We ran DFT (r2SCAN) on AgBrCl3Ga (P1, no. 1) and found that its volume is 29.8 Å³/atom.